DFT results

We ran MACE-MPA-0+D3(BJ) (machine-learned potential) on Bi4As2Se3 [P-3m1] (remark: without LO-TO splitting) and found that its maximum zone-center phonon frequency (no LO-TO splitting) is 164 1/cm.